{"formula": "Ge4NbN7", "sg": "F-43m", "xc": "HSE06", "calculated band gap [eV]": 2.2}
{"formula": "Pb2PoTe", "sg": "P4/mmm", "xc": "r²SCAN+rVV10", "shear modulus [GPa]": 26, "Young's modulus [GPa]": 66}
{"formula": "AsCs3Te3", "sg": "R3m", "xc": "r²SCAN+rVV10", "lattice thermal conductivity in its best direction at 300 K by the Boltzmann equation in r2SCAN [W/(m K)]": 0.81}
{"formula": "NbSiTaTe4", "sg": "P2_1/c", "xc": "r²SCAN+rVV10", "volume [Å³ per atom]": 26}